DFT (r2SCAN) predicts that Ta substituting for Nb (site 4 of 4) in Nb15Rh (Pm-3m) (1 in 30) has a ΔE_sub of 0.0 eV.
DFT-PBEsol gives Au substituting for Sn in LiNbO3-type ZnSnO3 (R3c) (1 in 8) a ΔE_sub of 6.3 eV.